Simulation summary

With DFT (r2SCAN), we obtain for rhombohedral TiBaO$_{3}$ (+3% strain along [0001], no Poisson relaxation) a mean electron effective mass of 1.27 m_e. Experimentally, TiBaO3 (P4mm) has an electron mass of 6.5 m_e (n-type).
Calculations on InAlPAs (Pmm2) (-1.5% biaxial strain in the (001) plane) with RPBE yield a mean electron effective mass of 0.09 m_e.
With DFT (PBE), we obtain for YNaCs$_{2}$Cl$_{6}$ (Fm$\bar{3}$m) a mean electron effective mass of 1.51 m_e.
With DFT (PBEsol), we obtain for HfSiC2 (P3m1) (-1.6% uniaxial strain along [1-100]) a mean electron effective mass of 0.35 m_e.